compound; case; method; remark; result
clean Ru(0001); inhibitor layer of pinacolborane (bound by HBpin → BC6H12O2* + ½ H2), slab cell with a surface area of 1.57 nm²; r2SCAN+rVV10; this method missed its lab check on layers' densities and losses; number of molecules per unit area at saturation (until sites run out or further molecules gain over 1.3 eV less than the first) 2.5 molecules per nm²
bare (100) face of TiN; "reaction TiI4 → TiI3* + I* at a full inhibitor layer of butanethiol (bound by BuSH → C4H9S* + ½ H2; 5.6 per nm²), supercell area 1.78 nm², p_gas = 10 Pa"; transition-state theory on rev-vdW-DF2//r2SCAN+rVV10; "not checked against measurements; from a constrained structure, not a true saddle; its electronic state is in doubt; the inhibitors move aside, over an unknown barrier; the reference layer relaxed to a lower form; with estimated vibrations"; "Arrhenius parameter Ea for the rate constant from the adsorbed state at 400 °C 3.75 eV; log10[k(400 °C)/s⁻¹] for the adsorbed precursor state reacting -15.8; base-10 logarithm of the reactive sticking coefficient, 400 °C -31.2"
bare W(110); "MoCl5 adsorbed on a full inhibitor layer of acetone (bound by acetone → C3H5O* + ½ H2; 4.7 per nm²), less one molecule per cell,, 1.48 nm² cell, gas at 10 Pa"; transition-state theory on rev-vdW-DF2//r2SCAN+rVV10; "not checked against measurements; the inhibitors move aside, over an unknown barrier; with estimated vibrations"; log₁₀ of the equilibrium fractional surface coverage of the undissociated molecule at 400 °C, reactions excluded 0.0
O-Ru(cymene)(chd·H)*-decorated amorphous HfO2 (6.7 OH per nm²), made by O-H* + Ru(cymene)(chd) → O-Ru(cymene)(chd·H)*; H2 adsorbed, slab cell with a surface area of 1.19 nm²; HSE06-D3(BJ)//r2SCAN+rVV10; "not checked against measurements; one patch of a glass that a learned potential made"; molecular adsorption energy (negative if bound) -0.15 eV
methylated amorphous SiO2 (a model of SiOCH), with 2.8 Si-CH3 and 1.4 OH per nm², carrying the product of O-H* + Mo(MeCp)(CO)2(NO) → O-Mo(CO)2(NO)* + MeCpH; reaction Mo(CO)2(NO)* + H2 → MoH(CO)2(NO)* + H* (with that H on an atom that held the fragment), 1.45 nm² cell; optB88-vdW//r2SCAN+rVV10; "not checked against measurements; one patch of a glass that a learned potential made; the slab may have a lower form"; "barrier height measured from the adsorbed state 0.98 eV; transition-state level, with the zero of energy at the separated reactants 0.97 eV; reaction energy from the separated reactants to the adsorbed products 0.81 eV"
clean Cu(100); "bis(ethylcyclopentadienyl)ruthenium adsorbed on a full inhibitor layer of aniline (bound by aniline → C6H6N* + ½ H2; 3.9 per nm²), less one molecule per cell,, supercell area 1.01 nm², p_gas = 10 Pa"; transition-state theory on optB88-vdW//r2SCAN+rVV10; "not checked against measurements; crowded by its periodic images; with estimated vibrations"; log₁₀ of the equilibrium fractional surface coverage of the undissociated molecule at 250 °C, reactions excluded -4.0